| Crystal | Symmetry | System | Functional | Remark | Cleavage energy [J/m^2] |
|---|---|---|---|---|---|
| Bi₂S₃ | R3̄m | freestanding sheet, layer count 3 | LDA | - | 0.28 |
| SnSSe | P3m1 | freestanding sheet, layer count 1 | BLYP+D3 | - | 0.43 |
| ScSbSTe2 | R3m | sheet, 2 layers | PBE+D3(BJ) | - | 0.84 |
| BN | P6̄m2 | freestanding sheet, layer count 3 | PET-OMat-S (machine-learned potential) | doubtful: it includes the strain energy of another functional's geometry | -0.07 |
| CdCaCl₄ | C2/m | freestanding sheet, layer count 1 | PBE+D3(BJ) | - | 0.19 |
| Ge2SSe | Pmc21 | sheet, 1 layer | rev-vdW-DF2 | - | 0.49 |
| PbZrPBr | Pmn2₁ | freestanding sheet, layer count 2 | PBE+D3(BJ) | - | 0.43 |
| MoWTe₄ | Pmma | freestanding sheet, layer count 2 | vdW-DF | - | 0.28 |
| 1T-PtSe₂ | P3̄m1 | freestanding sheet, layer count 2 | r²SCAN | doubtful: it includes the strain energy of another functional's geometry | -0.08 |
| Pt₄SeS₇ | P3m1 | freestanding sheet, layer count 2 | PBE+D3(BJ) | - | 0.61 |
| GeBi₂Te₄ | R3̄m | freestanding sheet, layer count 2 | vdW-DF-C09 | - | 0.44 |
| MoWO₆ | Pmc2₁ | freestanding sheet, layer count 1 | r²SCAN+rVV10 | doubtful: it includes the strain energy of another functional's geometry | 0.42 |
| ZrSeTe | P3m1 | sheet, 2 layers | PBE+D3(BJ) | - | 0.51 |
| WSTe | R3m | freestanding sheet, layer count 2 | PBE+D3(BJ) | - | 0.79 |
| CrPCl | P3m1 | sheet, 4 layers | LDA | - | 0.48 |
| NiBr₂ | R3̄m | freestanding sheet, layer count 2 | LDA | - | 0.22 |
| ZnPbSe₂ | R3m | freestanding sheet, layer count 1 | PBE+D3(BJ) | - | 0.33 |
| CdCl₂ | R3̄m | freestanding sheet, layer count 3 | PBEsol+D3 | - | 0.26 |
| MoWSe₄ | C2/m | freestanding sheet, layer count 2 | PET-OMAD-S+D3(BJ) (machine-learned potential) | - | 0.92 |
| GeBiSbTe4 | R3m | sheet, 1 layer | optB88-vdW | - | 0.40 |
| 2H-TaS₂ | P6₃/mmc | freestanding sheet, layer count 1 | LDA | - | 0.23 |
| CdI2-type MgI₂ | - | freestanding sheet, layer count 4 | PBE+D3(BJ) | - | 0.22 |
| PbSi3C3Sn | R3m | sheet, 2 layers | rev-vdW-DF2 | - | 0.51 |
| TaMoS4 | Pm | sheet, 1 layer | optB88-vdW | - | 0.48 |